compound, space group, theory, remark, result
HfNiRhPd, Pmmm, DFT-r2SCAN, -, elastic constant C44 133 GPa; elastic constant C55 116 GPa; elastic constant C66 125 GPa
La3Co7B2, C2/m, DFT-r2SCAN, -, elastic constant C44 30.1 GPa; elastic constant C55 39.7 GPa; elastic constant C66 47.7 GPa; elastic constant C15 2.4 GPa; elastic constant C25 12.9 GPa; elastic constant C35 6.7 GPa
tetrafluoromethane (CF4), C2/c, r2SCAN+rVV10, -, elastic constant C44 4.1 GPa; elastic constant C55 4.0 GPa; elastic constant C66 6.3 GPa; elastic constant C15 2.1 GPa; elastic constant C25 -1.9 GPa; elastic constant C35 -1.8 GPa
NiSbSe4, P2/m, r2SCAN+rVV10, -, elastic constant C46 -2.1 GPa
WPt4Cu3, I4/mmm, DFT-r2SCAN, -, elastic constant C11 312 GPa; elastic constant C12 195 GPa; elastic constant C13 188 GPa; elastic constant C33 293 GPa; elastic constant C44 108 GPa; elastic constant C66 132 GPa
BaTiAs2, Cmcm, r2SCAN+rVV10, elastically unstable, elastic constant C44 12.8 GPa; elastic constant C55 34.6 GPa; elastic constant C66 -18.1 GPa
C6H18FeHgN4Sb2Se5, P-1, r2SCAN+rVV10, -, elastic constant C44 7.5 GPa; elastic constant C55 8.0 GPa; elastic constant C66 8.0 GPa; elastic constant C14 0.1 GPa; elastic constant C15 -2.0 GPa; elastic constant C16 -1.4 GPa
CsCaP3O9, Pnma, DFT-r2SCAN, -, elastic constant C44 21.8 GPa; elastic constant C55 31.8 GPa; elastic constant C66 25.1 GPa
Rb2C6O4Br2·2H2O, P21/c, r2SCAN+rVV10, -, elastic constant C44 12.8 GPa; elastic constant C55 10.4 GPa; elastic constant C66 12.7 GPa; elastic constant C15 -3.9 GPa; elastic constant C25 -3.1 GPa; elastic constant C35 -8.2 GPa
sodium zinc arsenate (NaZnAsO4), P6_3, DFT-r2SCAN, -, elastic constant C11 97.4 GPa; elastic constant C12 45.3 GPa; elastic constant C13 18.1 GPa; elastic constant C33 55.9 GPa; elastic constant C44 20.8 GPa
gamagarite (Ba2FeV2O8(OH)), -, r2SCAN+U, -, elastic constant C44 39.2 GPa; elastic constant C55 37.6 GPa; elastic constant C66 45.1 GPa; elastic constant C15 -12.0 GPa; elastic constant C25 -1.8 GPa; elastic constant C35 -3.5 GPa
CsGaUO2(PO4)2, P-1, DFT-r2SCAN, -, elastic constant C44 19.3 GPa; elastic constant C55 17.8 GPa; elastic constant C66 13.5 GPa; elastic constant C14 -1.4 GPa; elastic constant C15 -1.4 GPa; elastic constant C16 -0.4 GPa